We ran HSE06 on tetragonal Be2SnSiP4 [I-4] and found that its optical dielectric constant is 8.93, its n is 2.99, its optical birefringence is 0.037, its R (below Eg) is 0.249 and its optical polarizability is 25.3 Å³ per formula unit.

We ran PBEsol+U on double perovskite La2NiRuO6 and found that its optical dielectric constant is 6.47, its ε_ionic is 15.1, its n is 2.54, its optical birefringence is 0.044, its R (below Eg) is 0.190 and its optical polarizability is 18.8 Å³ per formula unit.

When SrCa2Se3 [Immm] is calculated with r²SCAN and r²SCAN+rVV10, the optical dielectric constant is 4.98, the ε_ionic is 5.96, the n is 2.23, the optical birefringence is 0.001, the R (below Eg) is 0.145 and the optical polarizability is 22.3 Å³ per formula unit.

When K3NbO(HF2)F5 [C2/c] is calculated with r2SCAN (remark: has imaginary modes), the optical dielectric constant is 2.07, the n is 1.44, the optical birefringence is 0.047, the R (below Eg) is 0.032, the optical polarizability is 13.0 Å³ per formula unit and the highest infrared-active longitudinal optical mode frequency is 1709 cm-1.

When triclinic V2OF5 [P1] is calculated with r²SCAN+U and HSE06, the optical dielectric constant is 3.05, the ε_ionic is 4.26, the n is 1.75, the optical birefringence is 0.363, the R (below Eg) is 0.074 and the optical polarizability is 9.71 Å³ per formula unit.

We ran HSE06 on rhombohedral AlN [R3m] and found that its optical dielectric constant is 4.19, its n is 2.05, its optical birefringence is 0.017, its R (below Eg) is 0.118 and its optical polarizability is 2.56 Å³ per formula unit. Measurements on AlN (P63mc) find an electronic permittivity of 4.6 and a refractive index of 2.1.

We ran HSE06 on cubic BaGe2S5 [Fd-3m] and found that its optical dielectric constant is 4.56, its n is 2.14, its optical birefringence is 0.000, its R (below Eg) is 0.131 and its optical polarizability is 27.0 Å³ per formula unit.

We ran r²SCAN and r²SCAN+rVV10 on NH4AsO2 [P21/c] and found that its optical dielectric constant is 3.14, its ε_ionic is 4.18, its n is 1.77, its optical birefringence is 0.162, its R (below Eg) is 0.078 and its optical polarizability is 7.34 Å³ per formula unit.

When double perovskite NaLa2RuO6 is calculated with r²SCAN and HSE06, the optical dielectric constant is 4.70, the ε_ionic is 16.4, the n is 2.17, the optical birefringence is 0.064, the R (below Eg) is 0.136 and the optical polarizability is 17.6 Å³ per formula unit.

We ran r2SCAN on monoclinic SrPd(SeO3)2 [C2/c] and found that its optical dielectric constant is 3.71, its ε_ionic is 3.63, its n is 1.93, its optical birefringence is 0.357, its R (below Eg) is 0.100 and its optical polarizability is 18.0 Å³ per formula unit.

We ran r2SCAN on rhombohedral Ca3YRhO6 [R-3c] and found that its optical dielectric constant is 4.55, its ε_ionic is 11.8, its n is 2.13, its optical birefringence is 0.189, its R (below Eg) is 0.131 and its optical polarizability is 18.1 Å³ per formula unit.

When monoclinic ZrO2 [P21/c] is calculated with r2SCAN, the optical dielectric constant is 4.86, the ε_ionic is 15.2, the n is 2.20, the optical birefringence is 0.095, the R (below Eg) is 0.141 and the optical polarizability is 4.76 Å³ per formula unit. As measured, it has a refractive index of 2.2 (baddeleyite, at 589 nm) and a size of the birefringence of 0.07 (baddeleyite, greatest minus least index). As measured, ZrO2 (phase not stated) has an electronic permittivity of 4.8 (from refractive index squared).

We ran r2SCAN on rhombohedral BiAlO3 [R3m] and found that its optical dielectric constant is 5.31, its ε_ionic is 30.9, its n is 2.30, its optical birefringence is 0.076, its R (below Eg) is 0.156 and its optical polarizability is 7.90 Å³ per formula unit.

We ran r2SCAN on monoclinic Ta2O5 [C2] (remark: has imaginary modes) and found that its optical dielectric constant is 5.49, its n is 2.34, its optical birefringence is 0.340, its R (below Eg) is 0.161, its optical polarizability is 11.2 Å³ per formula unit and its highest infrared-active longitudinal optical mode frequency is 831 cm-1. In the lab, Ta2O5 (phase not stated) shows an electronic permittivity of 4.84 (from refractive index squared) and a refractive index of 2.24 (single crystal, at 514.5 nm).

When wurtzite ZnO [P63mc] is calculated with r2SCAN, the optical dielectric constant is 4.37, the ε_ionic is 4.74, the n is 2.09, the optical birefringence is 0.014, the R (below Eg) is 0.125 and the optical polarizability is 2.98 Å³ per formula unit. In the lab, it shows an electronic permittivity of 3.7, a refractive index of 2.02 (hexagonal, anisotropic) and a size of the birefringence of 0.016 (zincite, at 589 nm, natural crystal, 99.63% ZnO).

We ran HSE06 on orthorhombic Ba3BPS7 [Pnma] and found that its optical dielectric constant is 4.43, its n is 2.10, its optical birefringence is 0.111, its R (below Eg) is 0.127 and its optical polarizability is 39.0 Å³ per formula unit.

When tetragonal Sr2Cu3O4Br2 [I4/mmm] is calculated with HSE06, the optical dielectric constant is 3.76, the n is 1.94, the optical birefringence is 0.231, the R (below Eg) is 0.102 and the optical polarizability is 23.1 Å³ per formula unit.

We ran HSE06 on PbCl2-type BaBrCl and found that its optical dielectric constant is 3.14, its n is 1.77, its optical birefringence is 0.008, its R (below Eg) is 0.078 and its optical polarizability is 9.64 Å³ per formula unit.

When monoclinic CrPSe3S [C2/m] is calculated with r²SCAN+rVV10 and HSE06, the optical dielectric constant is 7.56, the ε_ionic is 1.79, the n is 2.75, the optical birefringence is 0.716, the R (below Eg) is 0.218 and the optical polarizability is 22.1 Å³ per formula unit.

When Sr2NdBiO6 [P21/c] is calculated with HSE06, the optical dielectric constant is 4.01, the n is 2.00, the optical birefringence is 0.018, the R (below Eg) is 0.111 and the optical polarizability is 18.6 Å³ per formula unit.

We ran HSE06 on tetragonal InMoOF2 [P4/mmm] and found that its optical dielectric constant is 5.48, its n is 2.34, its optical birefringence is 0.491, its R (below Eg) is 0.161 and its optical polarizability is 10.7 Å³ per formula unit.

We ran r2SCAN on Ca2Mg5Si8O22F2 [C2/m] and found that its optical dielectric constant is 2.57, its ε_ionic is 3.75, its n is 1.60, its optical birefringence is 0.025, its R (below Eg) is 0.054 and its optical polarizability is 36.9 Å³ per formula unit. As measured, it has a refractive index of 1.581 (fluor-tremolite, monoclinic, at 589 nm, least principal value).

When monoclinic La(CN2)Cl [P21/m] is calculated with HSE06, the optical dielectric constant is 4.20, the n is 2.05, the optical birefringence is 0.390, the R (below Eg) is 0.119 and the optical polarizability is 9.91 Å³ per formula unit.

When monoclinic PdSiS3 [C2/m] is calculated with HSE06, the optical dielectric constant is 6.06, the n is 2.46, the optical birefringence is 0.734, the R (below Eg) is 0.178 and the optical polarizability is 15.5 Å³ per formula unit.